Simulation summary

Compound, Symmetry, Theory, Result
Hf9Mo4Ge, P63/mmc, r2SCAN, per-atom electron population of the occupied Ge(4p) states 3.3; centre of gravity of the occupied Ge 4p states with respect to the Fermi energy -3.16 eV
Fe2ZrGe, Fm-3m, r2SCAN, per-atom electron population of the occupied Ge(4p) states 3.2; centre of gravity of the occupied Ge 4p states with respect to the Fermi energy -3.87 eV
Tl3InO6, "R-3, #148", r2SCAN, per-atom electron population of the occupied Tl(6s) states 0.8; centroid of the occupied Tl 6s PDOS (E_VBM = 0) -4.92 eV; per-atom electron population of the occupied Tl(6p) states 0.7; centroid of the occupied Tl 6p PDOS (E_VBM = 0) -2.44 eV; per-atom electron population of the occupied In(5s) states 0.5; centroid of the occupied In 5s PDOS (E_VBM = 0) -4.32 eV
Gd2Tl, P63/mmc, r2SCAN, per-atom electron population of the occupied Tl(6p) states 2.4; centre of gravity of the occupied Tl 6p states with respect to the Fermi energy -1.41 eV